Calculated properties

## monoclinic HfO2 [P21/c], Ru on Hf's site, charge -1, spin 1/2, about C1 symmetry, nucleus: O with 3 Hf at 2.13 to 2.23 Å and 1 Ru at 2.23 Å, 2.23 Å from the atom with the most spin
hybrid DFT (HSE06) results
isotropic part of the ¹⁷O hyperfine tensor: -6.35 MHz
axial component of the ¹⁷O hyperfine tensor, (A∥ − A_iso)/2: -2.10 MHz
oxygen-17 quadrupole coupling constant (QCC): -1.98 MHz
asymmetry parameter η: 0.33
Voronoi spin population of the atom: 0.011 electrons
l = 0 projected spin population in the atom's PAW sphere: 0.001 electrons

## alpha-quartz O2Si, oxygen divacancy, charge +1, spin 1/2, about C1 symmetry, nucleus: O with 2 Si at 1.61 to 1.62 Å, 3.41 Å from the atom with the most spin
PBEsol on HSE06 geometries results
remark: this charge is never the stable one
isotropic part of the ¹⁷O hyperfine tensor: -12.7 MHz
axial component of the ¹⁷O hyperfine tensor, (A∥ − A_iso)/2: -1.56 MHz
oxygen-17 quadrupole coupling constant (QCC): -5.12 MHz
Voronoi spin population of the atom: 0.009 electrons